| Formula | Case | Theory | Remark | non-dissociative adsorption energy (negative if bound) [eV] |
|---|---|---|---|---|
| methylated amorphous SiO2 (a model of SiOCH), with 2.8 Si-CH3 and 1.4 OH per nm² | pentakis(dimethylamido)tantalum adsorbed, 1.45 nm² cell | r2SCAN+rVV10 | not checked against measurements; one patch of a glass that a learned potential made; the slab may have a lower form | -0.96 |